Computed values

monoclinic CsCuPaS4 [P21/m]
functional: r²SCAN+rVV10
plasma frequency: 2.44 eV
rms electron group velocity at EF: 6.91 ×10⁵ m/s
ρ·λ: 57.3 ×10⁻¹⁶ Ω m²
min. plasma freq.: 0.07 eV
highest plasma frequency ωp in any direction: 4.22 eV
resistivity–mean free path product along the best axis: 19.1 ×10⁻¹⁶ Ω m²

CsCuPaTe4 [P21/m]
functional: r²SCAN+rVV10
plasma frequency: 2.01 eV
rms electron group velocity at EF: 5.60 ×10⁵ m/s
ρ·λ: 70.5 ×10⁻¹⁶ Ω m²
min. plasma freq.: 0.06 eV
highest plasma frequency ωp in any direction: 3.49 eV
resistivity–mean free path product along the best axis: 23.5 ×10⁻¹⁶ Ω m²